zinc-blende BP in F$\bar{4}$3m, H-for-P substitution, charge state -1, 1 unpaired electron, off-center H by DFT (r2SCAN) -> distance from H to B (the nearest B among the neighbors of H and of its starting site) 1.19 Å, stretching force constant between H and B (the nearest B among the neighbors of H and of its starting site) 20.4 eV/Å², distance from H to B (the 2nd to 3rd nearest B among the neighbors of H and of its starting site) 2.55 Å, stretching force constant between H and B (the 2nd to 3rd nearest B among the neighbors of H and of its starting site) 0.1 eV/Å², distance from H to P (the nearest P among the neighbors of H and of its starting site) 2.55 Å, stretching force constant between H and P (the nearest P among the neighbors of H and of its starting site) 1.3 eV/Å²